HCl_ads → Cl_ads + H_ads on RuAl(110), Al/Ru-terminated / RPBE//rev-vdW-DF2 (remark: the saddle is mainly another motion than the bond's breaking) / activation barrier from the adsorbed reactant 0.02 eV / energy of the transition state relative to the gas-phase reactant 0.03 eV
hydroxylated Al$_{2}$O$_{3}$(0001) of the α phase, with 15.3 bridging OH groups per nm², reaction O-Ta(NMe2)4* + H2O → O-Ta(NMe2)3(OH)* + HNMe2 (co-reactant's ligand exchange; following O-H* + Ta(NMe2)5 → O-Ta(NMe2)4* + HNMe2; the grafted Ta is bonded to one O of the surface), slab area 1.37 nm² per cell / HSE06-D3(BJ)//r²SCAN+rVV10 (remark: r2SCAN+rVV10 missed its lab check on barriers; a higher saddle may lie on the way) / activation barrier (from the adsorbed state) 0.78 eV / transition-state energy (relative to the separated reactants) 0.16 eV / reverse barrier (from the adsorbed products) 1.32 eV
amorphous multicomponent oxide with In, Ga and Zn cations in a mole ratio of 3:1:2, Zn atom (bonded to 4 O; 2.31 Å from the defect) at interstitial H (charge +1; as a hydroxyl; nearest metals Zn at 2.3 Å, Zn at 2.5 Å, Zn at 2.8 Å, Ga at 3.1 Å and Zn at 3.1 Å) / HSE06 on r²SCAN geometries (remark: such values missed their lab check; a learned potential made the glass) / quadrupole coupling C_Q of ⁶⁷Zn 43.4 MHz
Ni(CH2CHCH2)2 adsorbed on Al-terminated NiAl(100) / optB88-vdW//rev-vdW-DF2 (remark: the same calculation in rev-vdW-DF2 missed its lab check on binding energies) / harmonic free energy of adsorption at 10 Pa (200 °C) -2.34 eV / harmonic free energy of adsorption at 10 Pa (300 °C) -2.04 eV / harmonic free energy of adsorption at 10 Pa (400 °C) -1.74 eV
trimolybdenum silicide in Pm-3n, #223, Ga$_{\mathrm{Si}}$ / PBEsol on r²SCAN geometries (remark: not checked against measurements) / solution energy (against bulk Ga and bulk Si) 0.65 eV
single Ir atom adsorbed at the B step edge (triangular microfacet) of Os(0001) / RPBE (remark: the same calculation in r2SCAN+rVV10 missed its lab check on metal adatoms) / adsorption energy at the step's foot, from the free atom (negative if bound) -6.183 eV
amorphous In-Ga-Zn oxide (In:Ga:Zn = 3:2:1), O atom (bonded to 2 Ga and 1 Zn at 1.81 to 1.96 Å), defect-free, quenched sample 7 / HSE06 on r²SCAN geometries (remark: such values missed their lab check; a learned potential made the glass) / quadrupole coupling C_Q of ¹⁷O 5.71 MHz
adsorbate-free Ni(111), O atom (in CO; bonded to C) of the adsorbed product of the step CoCp(CO)2 → Co(C5H5)(CO)* + CO*, coverage = 1.20/nm2 / r²SCAN on r²SCAN+rVV10 geometries (remark: the product may have lower forms) / Bader charge of O (ground state) -1.11 e / Bader charge of O (with the core hole, counting its charge) -0.73 e / adsorbate's gain of Bader electrons with the core hole (which overstates the charge transfer) 0.94